Compound	System	Functional	Remark	Result
Ru(tmm)(CO)3 adsorbed on Ru(0001) precovered with 7.5 CO per nm²	1.59 nm² cell, tmm: trimethylenemethane	r²SCAN+rVV10//rev-vdW-DF2	the same calculation in rev-vdW-DF2 missed its lab check on clean surfaces	adsorption energy E_ads (negative = bound) -3.21 eV
NH₃ on F-precovered Ir(211) (12.8 F/nm²)	1.09 nm² cell	RPBE//rev-vdW-DF2	the same calculation in rev-vdW-DF2 missed its lab check on clean surfaces; the layer rearranges into a higher form than its reference, and a lower one may exist	adsorption energy E_ads (negative = bound) -1.54 eV; change in adsorbate binding energy from the clean surface (positive = weakened, negative = strengthened) -0.59 eV